DFT results

## bare (0001)-oriented Ru, band of the C-H stretch of CH2 bonded to C and three Ru (the higher in wavenumber of 2 such; one mode per cell) at the reacting site before the step Et* + H* → C2H6 (earlier: C2H6 dissociates at a bond to H), A_cell = 1.0 nm²
r2SCAN+rVV10 results
average length of the bonds undergoing the stretching vibration: 1.153 Å
Cartesian interatomic force constant along the bond: 17.2 eV/Å²

## clean C54-TiSi2(001), N atom (bonded to 2 C, and to Si and Ti of the surface) of intact adsorbed pyridine, areal coverage of 0.64 per square nanometer
RPBE ΔSCF on r2SCAN+rVV10 geometries results
remark: its lab check passed, but had no case like this; the thin slab distorts; the surface is metastable, as it has a lower form
N 1s core-electron binding energy (CEBE) from E_F on a scale anchored to one measured line: 398.78 eV

## gaseous PdOBr⁺, triplet, cation of: bromooxopalladium
ωB97X-D3(BJ) results
remark: a ground state's spin is unsure
Pd–O distance: 1.775 Å
Pd–Br distance: 2.487 Å
θ(Br–Pd–O): 180 degrees

## adsorbate-free Si0.5Ge0.5(001)-(2×1) with its in-plane lattice constrained to that of Si (−2.0%), reaction AsH3(g) → AsH2* + H* (dissociative adsorption; AsH2 goes to the Ge atom and H to the Si atom) at the two atoms of one dimer (bare Si and bare Ge), lateral cell area of 2.36 nm²
r2SCAN+rVV10 results
remark: not checked against measurements; one random arrangement of the alloy
reaction energy relative to the separated reactants: -2.21 eV

## gaseous Zr(OOH)Cl3
ωB97X-D3(BJ) results
dipole moment: 2.52 D

## unsupported (111) nanosheet comprising 8 cationic layers of orthorhombic Pca21-ZrO2, polar axis: c, surface substitution: one O by 2 F, substitutions per face: 4, cell area: 46 Å²
r2SCAN+rVV10 results
remark: not checked against measurements
bond length averaged over cation layer 1 counting inward from the face toward which the polarization points: 2.113 Å
bond length averaged over cation layer 2 counting inward from the face toward which the polarization points: 2.144 Å
bond length averaged over cation layer 3 counting inward from the face toward which the polarization points: 2.140 Å
bond length averaged over cation layer 4 counting inward from the face toward which the polarization points: 2.139 Å
bond length averaged over cation layer 5 counting inward from the face toward which the polarization points: 2.137 Å
bond length averaged over cation layer 6 counting inward from the face toward which the polarization points: 2.131 Å

## a-SiO2 (4.1 OH/nm²), reaction O-H* + HfCp2Me2 → O-Hf(C5H5)2Me* + CH4 (HfCp2Me2 = bis(cyclopentadienyl)dimethylhafnium) at a full inhibitor layer of butylphosphonic acid (bound by BuPO3H2 + OH* → PC4H10O3* + H2O; 3.4 per nm²), 1.45 nm² slab cell, gas phase at 10 Pa
transition-state theory on HSE06-D3(BJ)//r2SCAN+rVV10 results
remark: not checked against measurements; from a constrained structure, not a true saddle; one patch of a glass that a learned potential made; the slab has a lower form; with estimated vibrations
log10 of the surface reaction rate constant relative to the adsorbed state, k in s⁻¹, T = 250 °C: -21.8

## EuGe2-type calcium disilicide [P-3m1]
r2SCAN + Boltzmann transport with electron-phonon scattering results
remark: this method missed its lab check
phonon-limited electrical resistivity along a at 295 K: 20.1 μΩ·cm
phonon-limited electrical resistivity along c at 295 K: 32.6 μΩ·cm
phonon-limited ρ (295 K, from direction-averaged σ): 23.1 μΩ·cm
carrier mean free path of the electrons at 295 K, as the ρλ product over the electron-phonon resistivity: 17.1 nm

## one Ca atom on free-standing pristine monolayer 1T-TiS2
RPBE on r2SCAN+rVV10 geometries results
remark: the same calculation in r2SCAN+rVV10 missed its lab check
binding strength at the deepest site, measured from the isolated atom (positive if bound): 4.12 eV
transition-state energy relative to the isolated atom, for passage through the sheet: -0.18 eV

## substrate-free film of 12 cation planes cut parallel to (100) from a halite-type MgO crystal (Fm-3m), pristine surface
r2SCAN+rVV10 results
remark: not checked against measurements
effective coordination number in cation layer 1 from the surface, averaged over both faces: 5.0
effective coordination number in cation layer 2 from the surface, averaged over both faces: 6.0
effective coordination number in cation layer 3 from the surface, averaged over both faces: 6.0
effective coordination number in cation layer 4 from the surface, averaged over both faces: 6.0
effective coordination number in cation layer 5 from the surface, averaged over both faces: 6.0
effective coordination number in cation layer 6 from the surface, averaged over both faces: 6.0

## gas-phase dissociative ionization e⁻ + Hthd → (CH3)3CCCHC(O)C(CH3)3⁺ + OH + 2 e⁻, parent molecule: 2,2,6,6-tetramethyl-3,5-heptanedione (enol)
B2GP-PLYP-D3(BJ)//ωB97X-D3(BJ) results
remark: this method's mean absolute error is over its lab check's limit
thermochemical threshold at 0 K: 11.98 eV

## Rh(PF3)3 on the Al/Rh-terminated (110) surface of RhAl
r2SCAN+rVV10//rev-vdW-DF2 results
remark: the same calculation in rev-vdW-DF2 missed its lab check
ΔE_f [Rh(s), HF(g), PH3(g), H2(g) reference]: -8.72 eV

## a-Al2O3 (7.2 OH/nm²), reaction [C4H12NSi]* + Mo(PhEt)2 → [C4H12NSi]Mo(PhEt)* + PhEt (Mo(PhEt)2 = bis(ethylbenzene)molybdenum) at a full inhibitor layer of bis(dimethylamino)dimethylsilane (bound by SiMe2(NMe2)2 + H* → SiC4H12N* + C2H7N; 1.8 per nm²), 1.11 nm² slab cell, gas phase at 10 Pa
transition-state theory on r2SCAN+rVV10 results
remark: not checked against measurements; from a constrained structure, not a true saddle; one patch of a glass that a learned potential made; the slab has a lower form; with estimated vibrations
log10 of the reaction probability at 250 °C: -21.8

## a-InGaZnO4 obtained at a quenching rate of 3 K ps⁻¹, O atom (bonded to 1 In and 2 Zn; 3.01 Å from the defect) at an O vacancy (charge 0; the missing O was bonded to 1 Ga and 2 Zn; nearest metals Zn at 1.5 Å, Ga at 1.7 Å, Zn at 1.9 Å, Zn at 3.2 Å and Zn at 3.5 Å)
DFT (r2SCAN) results
remark: such values missed their lab check; a learned potential made the glass
C_Q(¹⁷O): -2.88 MHz
EFG tensor asymmetry: 0.71

## 2H polytype of WS2 (P63/mmc) with vanadium replacing 12.5% of the tungsten (2.3×10²¹ dopant atoms per cm³), layered bulk, neutral dopants in a periodic supercell, undoped r2SCAN+rVV10 lattice parameters, without SOC
HSE06 on r2SCAN+rVV10 geometries results
remark: not checked against measurements
mean energy of the second-lowest majority-spin V d level in the conduction band (above the valence band edge): 1.88 eV
bottom of the second-lowest majority-spin V d level in the conduction band (above the valence band edge): 1.65 eV
top of the second-lowest majority-spin V d level in the conduction band (above the valence band edge): 2.33 eV
filling of the second-lowest majority-spin V d level in the conduction band: 0.0 %
share on V of the second-lowest majority-spin V d level in the conduction band: 49 %

## Mo(110) with half a monolayer of O adsorbed at three-fold hollows in a (2×1) pattern, Si atom (bonded to 2 H, and to 3 Mo of the surface) of intact adsorbed Si2H6, areal coverage of 0.89 per square nanometer
r2SCAN ΔSCF on r2SCAN+rVV10 geometries results
remark: not checked against measurements; partly dissociated, with a bond stretched by over 18%
Si 2p3/2 CLS (reference: Si bonded to 3 H and Si in Si2H6 gas, adsorbate-free surface WF added): -2.09 eV
initial-state component of the Si 2p3/2 binding-energy shift with respect to Si bonded to 3 H and another Si in the free Si2H6 molecule (vacuum-referenced by adding the adsorbate-free surface's work function): 0.94 eV
core-hole screening contribution to the Si 2p3/2 XPS shift from Si coordinated to 3 H and Si in Si2H6 vapor with the pre-adsorption surface work function added: -3.03 eV

## an isolated pair of neutral Ge and Pb atoms, lowest electronic state found, relative to the separate atoms
scalar-relativistic r2SCAN results
remark: not checked against measurements; lacks spin-orbit coupling, which matters here
pair interaction energy at an interatomic distance of 1.8 Å: 4.215 eV
pair interaction energy at an interatomic distance of 2 Å: 0.299 eV
pair interaction energy at an interatomic distance of 2.2 Å: -1.651 eV
pair interaction energy at an interatomic distance of 2.4 Å: -2.310 eV

## a-InGaZnO (In:Ga:Zn = 5:1:3), O atom (bonded to 3 In and 1 Zn; 2.93 Å from the defect) at interstitial H (charge -1; as a hydroxyl; nearest metals Zn at 2.4 Å, In at 2.5 Å, In at 2.6 Å, In at 2.9 Å and In at 3.1 Å)
HSE06 on r2SCAN geometries results
remark: such values missed their lab check; a learned potential made the glass; it may ionize in a larger cell; metals trap two of the electrons, and in HSE06 such forms are almost never as stable as charge +1; includes a lasting rearrangement of the glass; the sign means little, as η is near 1
C_Q(¹⁷O): -1.18 MHz

## Mn at the Σ11 (332) symmetric tilt boundary about [1-10] in fcc Cu, occupying Cu lattice sites, 3.34 solutes per nm²
DFT (LDA) results
magnetic moment of the Mn solute: 3.39 μB

## gaseous Hdmap⁺, doublet, cation of: 1-dimethylamino-2-propanol
ωB97X-D3(BJ) results
min. Hirshfeld spin on one CH3 group: 0.01
highest Hirshfeld spin population on one CH3 group: 0.11
Hirshfeld ρ_s(CH group): 0.05
Hirshfeld ρ_s(OH group): 0.01
Hirshfeld ρ_s(CH2 group): 0.06
Hirshfeld N_α − N_β for the N atom: 0.64

## Si(100)-(2×1) with the dangling bond of every dimer atom saturated by one H, Cl atom (in Cl3Sn; bonded to Sn; one of 3 alike) of reacted SnCl4 (split into Cl3Sn (on Si) and Cl (on Si)), areal coverage of 0.85 per square nanometer
HSE06 ΔSCF on r2SCAN+rVV10 geometries results
remark: its lab check passed, but had no case like this; other products may be lower
BE(Cl 2p3/2) relative to E_vac of the surface prior to adsorption (single-line experimental calibration): 203.34 eV

## gaseous bis(1-dimethylamino-2-methyl-2-propoxo)tin (Sn(dmamp)2), O atom (bonded to C and Sn; one of 2 alike), isolated molecule
PBEsol ΔSCF on r2SCAN+rVV10 geometries results
O 1s binding energy (referenced to the vacuum level, calibrated to one measured line): 535.34 eV
shift in O 1s core ionisation energy relative to oxygen attached to 2 H in H2O gas: -4.56 eV

## TiN(001)/HfO2(010)/TiN(001) heterostructure with HfO2 in the monoclinic phase, Hf atom (bonded to 5 O at 2.00 to 2.13 Å and 2 N at 2.19 to 2.62 Å; bonded to the added N; 2.7 Å into the monoclinic HfO2(010) from the electrode's outer plane) at interstitial N (2.1 Å into the monoclinic HfO2(010) from the electrode's outer plane) in a stack
DFT (r2SCAN) results
remark: one small model of the interface; the stack has a lower, rebuilt form; includes a wider rearrangement of the stack; atoms move off their sites
ground-state QTAIM charge of Hf: 2.58 e
increase in electron population on the core-hole atom from states within about 1 eV of the Fermi energy: 0.40

## CHNH2 on the Ni/Si-terminated (111) surface of NiSi
rev-vdW-DF2 results
total net Bader charge summed over the adsorbate atoms: -1.31 e
Δφ on adsorption at 1.16 nm² per adsorbate: -0.85 eV
largest harmonic frequency of the adsorbed species: 3341 cm-1

## gas-phase reaction Sn(OtBu)4 → Sn(OtBu)3 + OtBu
a collision-limit estimate on PBE0-D3(BJ) results
remark: not checked against measurements
upper limit of log10 k∞ (k∞ in s⁻¹) at 200 °C: -13.1
upper limit of log10 k∞ (k∞ in s⁻¹) at 300 °C: -7.1
upper limit of log10 k∞ (k∞ in s⁻¹) at 400 °C: -2.9

## CsCl-type MgRh [Pm-3m]
r2SCAN with spin–orbit coupling results
remark: not checked against measurements
resistivity–mean free path product, constant-λ approximation: 7.77 ×10⁻¹⁶ Ω m²

## wz-AlN with a cation-site Y concentration of 33.3%, (0001)-oriented film at -2% biaxial strain, single Al32Y16N48 special quasirandom structure
r2SCAN+rVV10 results
mean Bader charge on Al atoms: 2.48 e
mean Bader charge on Y atoms: 1.95 e
mean Bader charge on N atoms: -2.31 e

## unsupported (001) nanosheet comprising 4 cationic layers of orthorhombic Pca21-HfO2, polar axis [001], no adsorbates, faces labeled by the initial (as-cut) polarization direction
LDA on r2SCAN+rVV10 geometries results
remark: not checked against measurements
E_rel of the parent crystal (reference: bulk monoclinic P21/c): 48.6 meV per cation

## 8-formula-unit anatase TiO2 supercell with 3 Te substituted for Ti, SG P1, 1 SQS cell, unstressed, ideal-anatase axes a ≤ b
DFT (PBEsol) results
remark: not checked against measurements; the anatase cell is partly reconstructed; includes local shifts around the defects
average polar displacement of Ti along a: 0.032 Å
mean Ti polar displacement along the b axis: 0.021 Å
average Ti polar off-centering along c: 0.019 Å

## 3C-carborundum [F-43m], interstitial copper atom, [defect] = 1×10²⁰ cm⁻³, q = +1, ignoring scattering from mobile carriers
r2SCAN + T-matrix and Boltzmann transport results
remark: this method missed its lab check on dopants that give free carriers; the defect's scattering is probably a little low; may not be converged in the phonon mesh
κ_L at 200 K: 311 W/(m·K)
κ_L at 400 K: 179 W/(m·K)
κ_L at 600 K: 128 W/(m·K)

## BaZnGe [P63/mmc], r2SCAN structure
DFT (PBEsol) results
ballistic-limit conductance per cross-sectional area, current crossing the (0001) plane: 0.0818 ×10¹⁵ S/m²
ballistic-limit conductance per cross-sectional area, current crossing the (10-10) plane: 0.162 ×10¹⁵ S/m²
ballistic-limit conductance per cross-sectional area, current crossing the (11-20) plane: 0.162 ×10¹⁵ S/m²
ballistic-limit conductance per cross-sectional area, current crossing the (10-11) plane: 0.156 ×10¹⁵ S/m²

## Ge dangling bond backed by two Ge atoms and one Si atom near the interface of SiO2 on Si0.25Ge0.75(001) at its own lattice constant, 0.5 Å into the Si0.25Ge0.75 from interface 2, total charge 0, reaction: Ge-H → bare Ge + H in a nearby bond
RPBE results
remark: one path at one site in one model; the same calculation in HSE06 missed its lab check
energy barrier from the initial state to the transition state: 2.05 eV